DFT results

r²SCAN run on a-In–Ga–Zn–O with cation ratio In:Ga:Zn = 4:2:3, O atom (bonded to 3 In; 2.49 Å from the defect) at an O vacancy (charge +2; the missing O was bonded to 4 In; nearest metals In at 2.3 Å, In at 2.5 Å, In at 2.6 Å, Zn at 3.2 Å and In at 3.4 Å) (remark: such values missed their lab check; a learned potential made the glass) finished: quadrupole coupling C_Q of ¹⁷O = 4.22 MHz, field-gradient asymmetry η = 0.85
r²SCAN run on amorphous In-Ga-Zn oxide (In:Ga:Zn = 1:4:1), O atom (bonded to 3 Ga; 2.36 Å from the defect) at an O vacancy holding two H (charge +2; as one H on metal and a hydroxyl; the missing O was bonded to 3 Ga and 1 Zn; nearest metals Ga at 1.8 Å, Ga at 2.0 Å, Ga at 2.4 Å, Zn at 2.7 Å and Ga at 3.5 Å) (remark: such values missed their lab check; a learned potential made the glass) finished: quadrupole coupling C_Q of ¹⁷O = 6.32 MHz, field-gradient asymmetry η = 0.51
HSE06 on r²SCAN geometries run on a-In–Ga–Zn–O with cation ratio In:Ga:Zn = 1:3:2, O atom (bonded to 2 In and 1 Ga at 1.84 to 2.25 Å), defect-free, quenched sample 8 (remark: such values missed their lab check; a learned potential made the glass) finished: quadrupole coupling C_Q of ¹⁷O = 5.42 MHz
HSE06 on r²SCAN geometries run on a-In2O3, O atom (bonded to 4 In at 2.14 to 2.24 Å), defect-free, quenched sample 7 (remark: such values missed their lab check; a learned potential made the glass; the sign means little, as η is near 1) finished: quadrupole coupling C_Q of ¹⁷O = -1.74 MHz
r²SCAN run on amorphous In-Ga oxide (In:Ga = 1:2), O atom (bonded to 2 In and 1 Ga at 1.83 to 2.15 Å), defect-free, quenched sample 5 (remark: such values missed their lab check; a learned potential made the glass) finished: quadrupole coupling C_Q of ¹⁷O = 4.66 MHz, field-gradient asymmetry η = 0.43
LAK on r²SCAN geometries run on amorphous Ga2O3, O atom (bonded to 3 Ga; 2.65 Å from the defect) at an O vacancy holding two H (charge +2; as one H on metal and a hydroxyl; the missing O was bonded to 3 Ga; nearest metals Ga at 1.8 Å, Ga at 1.9 Å, Ga at 2.3 Å, Ga at 3.0 Å and Ga at 3.7 Å) (remark: such values missed their lab check; a learned potential made the glass) finished: quadrupole coupling C_Q of ¹⁷O = 6.53 MHz
HSE06 on r²SCAN geometries run on amorphous In-Zn oxide (In:Zn = 2:1), O atom (bonded to 2 In and 1 Zn; to 2 In and 2 Zn without the defect; 3.08 Å from the defect) at an O vacancy (charge +2; the missing O was bonded to 3 In and 1 Zn; nearest metals In at 2.3 Å, In at 2.3 Å, In at 2.6 Å, Zn at 2.7 Å and In at 3.3 Å) (remark: such values missed their lab check; a learned potential made the glass; includes a lasting rearrangement of the glass) finished: quadrupole coupling C_Q of ¹⁷O = 5.81 MHz
HSE06 on r²SCAN geometries run on a-In-Ga-O (cation ratio In:Ga = 1:1), O atom (bonded to 2 In and 1 Ga at 1.90 to 2.14 Å), defect-free, quenched sample 6 (remark: such values missed their lab check; a learned potential made the glass) finished: quadrupole coupling C_Q of ¹⁷O = 6.23 MHz
HSE06 on r²SCAN geometries run on amorphous In-Ga-Zn oxide (In:Ga:Zn = 2:1:3), O atom (bonded to 2 In and 2 Zn; 3.81 Å from the defect) at interstitial H (charge -1; as a hydroxyl; nearest metals Zn at 2.4 Å, Ga at 2.4 Å, In at 2.6 Å, In at 2.8 Å and Zn at 3.0 Å) (remark: such values missed their lab check; a learned potential made the glass; metals trap two of the electrons, and in HSE06 such forms are almost never as stable as charge +1) finished: quadrupole coupling C_Q of ¹⁷O = -2.19 MHz
HSE06 on r²SCAN geometries run on amorphous In-Ga-Zn oxide (In:Ga:Zn = 3:1:1), O atom (bonded to 4 In at 2.10 to 2.26 Å), defect-free, quenched sample 6 (remark: such values missed their lab check; a learned potential made the glass) finished: quadrupole coupling C_Q of ¹⁷O = 2.07 MHz
r²SCAN run on a-In-Ga-O (cation ratio In:Ga = 2:1), O atom (bonded to 3 In and 1 Ga; 3.04 Å from the defect) at interstitial H (charge +1; as a hydroxyl; nearest metals In at 2.3 Å, In at 2.5 Å, In at 2.8 Å, In at 2.8 Å and In at 2.8 Å) (remark: such values missed their lab check; a learned potential made the glass) finished: quadrupole coupling C_Q of ¹⁷O = -2.57 MHz, field-gradient asymmetry η = 0.72
LAK on r²SCAN geometries run on a-In-Zn-O (cation ratio In:Zn = 1:5), O atom (of a hydroxyl; neighbours Zn at 1.92 Å (which has 4 O), Zn at 1.93 Å (3 O); H at 0.994 Å; 0.99 Å from the defect) at interstitial H (charge -1; as a hydroxyl; nearest metals Zn at 2.5 Å, Zn at 2.5 Å, Zn at 2.5 Å, Zn at 2.6 Å and Zn at 3.1 Å) (remark: such values missed their lab check; a learned potential made the glass; it may ionize in a larger cell; metals trap two of the electrons, and in HSE06 such forms are almost never as stable as charge +1) finished: quadrupole coupling C_Q of ¹⁷O = -5.06 MHz, field-gradient asymmetry η = 0.77
r²SCAN run on a-In–Ga–Zn–O with cation ratio In:Ga:Zn = 2:1:2, O atom (bonded to 1 In, 1 Ga and 2 Zn; 3.54 Å from the defect) at an O vacancy with one H 2.2 Å away (charge -1; as H on metal; the missing O was bonded to 2 In and 1 Zn; the metals nearest to the vacant site are Zn at 1.7 Å, In at 2.0 Å, In at 2.4 Å, Zn at 2.9 Å and Ga at 3.5 Å) (remark: such values missed their lab check; a learned potential made the glass; metals trap two of the electrons, and in HSE06 such forms are almost never as stable as charge +1) finished: quadrupole coupling C_Q of ¹⁷O = -2.29 MHz, field-gradient asymmetry η = 0.53
r²SCAN run on a-In-Ga-O (cation ratio In:Ga = 1:5), O atom (bonded to 3 Ga; 3.73 Å from the defect) at an O vacancy with one H 3.2 Å away (charge -1; as H on metal; the missing O was bonded to 3 Ga; the metals nearest to the vacant site are Ga at 1.6 Å, In at 1.8 Å, Ga at 2.1 Å, Ga at 3.1 Å and Ga at 3.4 Å) (remark: such values missed their lab check; a learned potential made the glass; metals trap two of the electrons, and in HSE06 such forms are almost never as stable as charge +1) finished: quadrupole coupling C_Q of ¹⁷O = 6.59 MHz, field-gradient asymmetry η = 0.21
HSE06 on r²SCAN geometries run on a-Ga-Zn-O (cation ratio Ga:Zn = 2:1), O atom (bonded to 3 Ga; to 2 Ga without the defect; 2.96 Å from the defect) at an O vacancy holding two H (charge +2; as one H on metal and a hydroxyl; the missing O was bonded to 2 Ga and 1 Zn; nearest metals Zn at 1.7 Å, Ga at 1.8 Å, Ga at 3.1 Å, Ga at 3.3 Å and Ga at 3.3 Å) (remark: such values missed their lab check; a learned potential made the glass; includes a lasting rearrangement of the glass) finished: quadrupole coupling C_Q of ¹⁷O = 5.58 MHz
r²SCAN run on a-In-Zn-O (cation ratio In:Zn = 1:1), O atom (bonded to 4 In; 1.92 Å from the defect) at an O vacancy (charge +2; the missing O was bonded to 3 In and 1 Zn; nearest metals In at 2.0 Å, Zn at 2.2 Å, In at 2.4 Å, In at 2.5 Å and In at 3.5 Å) (remark: such values missed their lab check; a learned potential made the glass) finished: quadrupole coupling C_Q of ¹⁷O = -2.81 MHz, field-gradient asymmetry η = 0.47
HSE06 on r²SCAN geometries run on amorphous InGaZnO4, O atom (bonded to 1 In, 1 Ga and 1 Zn; 2.23 Å from the defect) at an O vacancy with one H 4.0 Å away (charge -1; as H on metal; the missing O was bonded to 1 In, 1 Ga and 1 Zn; the metals nearest to the vacant site are Ga at 1.4 Å, In at 1.7 Å, Zn at 2.2 Å, Zn at 3.3 Å and In at 3.5 Å) (remark: such values missed their lab check; a learned potential made the glass; metals trap two of the electrons, and in HSE06 such forms are almost never as stable as charge +1) finished: quadrupole coupling C_Q of ¹⁷O = 5.72 MHz
HSE06 on r²SCAN geometries run on a-Ga-Zn-O (cation ratio Ga:Zn = 1:1), O atom (bonded to 1 Ga and 2 Zn at 1.81 to 1.96 Å), defect-free, quenched sample 3 (remark: such values missed their lab check; a learned potential made the glass) finished: quadrupole coupling C_Q of ¹⁷O = 5.12 MHz
LAK on r²SCAN geometries run on a-In–Ga–Zn–O with cation ratio In:Ga:Zn = 5:1:6, O atom (bonded to 2 In and 1 Ga; 3.65 Å from the defect) at interstitial H (charge -1; as a hydroxyl; nearest metals Ga at 2.4 Å, In at 2.5 Å, Ga at 2.5 Å, Zn at 2.6 Å and Zn at 2.6 Å) (remark: such values missed their lab check; a learned potential made the glass; it may ionize in a larger cell; metals trap two of the electrons, and in HSE06 such forms are almost never as stable as charge +1; includes a lasting rearrangement of the glass) finished: quadrupole coupling C_Q of ¹⁷O = -4.92 MHz
r²SCAN run on amorphous In-Zn oxide (In:Zn = 5:1), O atom (bonded to 3 In; to 4 In without the defect; 3.39 Å from the defect) at an O vacancy (charge +2; the missing O was bonded to 3 In and 1 Zn; nearest metals Zn at 1.3 Å, In at 2.3 Å, In at 2.4 Å, In at 2.9 Å and Zn at 3.2 Å) (remark: such values missed their lab check; a learned potential made the glass; includes a lasting rearrangement of the glass) finished: quadrupole coupling C_Q of ¹⁷O = 3.08 MHz, field-gradient asymmetry η = 0.85
r²SCAN run on a-In–Ga–Zn–O with cation ratio In:Ga:Zn = 4:1:1, O atom (neighbours Ga at 1.83 Å (which has 4 O), In at 2.06 Å (5 O), In at 2.11 Å (5 O); 2.66 Å from the defect) at an O vacancy (charge +2; the missing O was bonded to 2 In and 1 Ga; nearest metals In at 2.3 Å, Ga at 2.6 Å, In at 2.8 Å, Zn at 3.0 Å and In at 3.8 Å) (remark: such values missed their lab check; a learned potential made the glass) finished: quadrupole coupling C_Q of ¹⁷O = 5.41 MHz, field-gradient asymmetry η = 0.25
HSE06 on r²SCAN geometries run on a-In–Ga–Zn–O with cation ratio In:Ga:Zn = 3:2:1, O atom (bonded to 2 In, 1 Ga and 1 Zn at 1.99 to 2.30 Å), defect-free, quenched sample 3 (remark: such values missed their lab check; a learned potential made the glass) finished: quadrupole coupling C_Q of ¹⁷O = 2.66 MHz
r²SCAN run on a-Ga-Zn-O (cation ratio Ga:Zn = 5:1), O atom (bonded to 4 Ga; to 3 Ga without the defect; 2.90 Å from the defect) at an O vacancy with one H 2.9 Å away (charge -1; as H on metal; the missing O was bonded to 3 Ga; the metals nearest to the vacant site are Ga at 1.6 Å, Ga at 1.6 Å, Ga at 2.1 Å, Ga at 3.4 Å and Ga at 3.4 Å) (remark: such values missed their lab check; a learned potential made the glass; metals trap two of the electrons) finished: quadrupole coupling C_Q of ¹⁷O = 3.33 MHz, field-gradient asymmetry η = 0.29
r²SCAN run on a-In–Ga–Zn–O with cation ratio In:Ga:Zn = 1:1:2, O atom (bonded to 1 In, 1 Ga and 2 Zn at 1.87 to 2.18 Å), defect-free, quenched sample 7 (remark: such values missed their lab check; a learned potential made the glass) finished: quadrupole coupling C_Q of ¹⁷O = -3.05 MHz, field-gradient asymmetry η = 0.57
LAK on r²SCAN geometries run on amorphous In-Zn oxide (In:Zn = 1:2), O atom (bonded to 1 In and 3 Zn; 2.96 Å from the defect) at an O vacancy holding one H (charge -1; as H on metal; the missing O was bonded to 2 In and 2 Zn; nearest metals In at 1.9 Å, Zn at 2.1 Å, Zn at 2.1 Å, In at 2.2 Å and Zn at 3.5 Å) (remark: such values missed their lab check; a learned potential made the glass; it may ionize in a larger cell; metals trap two of the electrons, and in HSE06 such forms are almost never as stable as charge +1) finished: quadrupole coupling C_Q of ¹⁷O = 1.25 MHz
HSE06 on r²SCAN geometries run on a-In–Ga–Zn–O with cation ratio In:Ga:Zn = 2:3:1, O atom (bonded to 2 In and 1 Ga; 3.10 Å from the defect) at an O vacancy holding two H (charge 0; as two H on metals; the missing O was bonded to 2 In and 1 Ga; nearest metals Ga at 1.8 Å, In at 2.1 Å, In at 2.5 Å, Ga at 3.0 Å and Zn at 3.0 Å) (remark: such values missed their lab check; a learned potential made the glass) finished: quadrupole coupling C_Q of ¹⁷O = 6.11 MHz
HSE06 on r²SCAN geometries run on a-In–Ga–Zn–O with cation ratio In:Ga:Zn = 1:2:1, O atom (bonded to 1 In, 1 Ga and 1 Zn at 1.80 to 2.06 Å), defect-free, quenched sample 5 (remark: such values missed their lab check; a learned potential made the glass) finished: quadrupole coupling C_Q of ¹⁷O = 5.03 MHz
HSE06 on r²SCAN geometries run on a-In–Ga–Zn–O with cation ratio In:Ga:Zn = 10:1:1, O atom (bonded to 4 In at 2.04 to 2.24 Å), defect-free, quenched sample 6 (remark: such values missed their lab check; a learned potential made the glass) finished: quadrupole coupling C_Q of ¹⁷O = -1.52 MHz
LAK on r²SCAN geometries run on amorphous In-Ga-Zn oxide (In:Ga:Zn = 3:1:2), O atom (bonded to 2 In and 2 Zn; 3.81 Å from the defect) (the higher in coupling of 2 such) at an O vacancy (charge +2; the missing O was bonded to 1 In, 1 Ga and 1 Zn; nearest metals Zn at 1.8 Å, Ga at 2.0 Å, In at 2.6 Å, In at 3.3 Å and In at 3.4 Å) (remark: such values missed their lab check; a learned potential made the glass; the structure isn't a minimum in HSE06) finished: quadrupole coupling C_Q of ¹⁷O = -2.18 MHz